B in place of Al at the 180° domain wall on (10-10) in wurtzite AlN (the zigzag inversion boundary IDB*, at +4% biaxial strain across the polar axis, charge 0, one defect per 94 Å² of wall, wall moving held flat) was studied in LDA on r2SCAN+rVV10 geometries (remark: not checked against measurements), where its pristine-wall migration barrier for the same area of wall equals 1.817 eV.
the reaction RuF4* → RuF3* + F* on Al-terminated RuAl(100) precovered with 11.2 F per nm² (1.07 nm² cell) was studied in optB88-vdW//rev-vdW-DF2 (remark: the same calculation in rev-vdW-DF2 missed its lab check on clean surfaces' barriers; the surface itself rearranges; the layer rearranges into a higher form than its reference, and a lower one may exist), where its reaction barrier measured from the adsorbed reactant equals 0.80 eV, its reverse activation barrier from the separately adsorbed products equals 0.36 eV and its transition-state energy relative to that on the clean surface, both referenced to the gas phase equals 3.53 eV.